formula	symmetry	system	method	resistivity times mean free path, ρλ (along c) [10⁻¹⁶ Ω m²]
tetragonal CaCuNiP2	#119	-	r²SCAN	15.85
hexagonal Mo3AsP2	#187	-	r²SCAN	9.521
trigonal BaLaGa2Ge2	#164	-	r²SCAN	23.09
tetragonal LaAu2Si2	#139	-	r²SCAN	21.04
tetragonal RhCu5	#123	constrained to the AuCu5 lattice	r²SCAN	13.60
tetragonal Ti2VWN2	#99	constrained to the Ti2TaWN2 lattice	r²SCAN	29.74
tetragonal AlLaPt	#129	-	r²SCAN	26.18
hexagonal PdZn5	#189	-	r²SCAN	8.343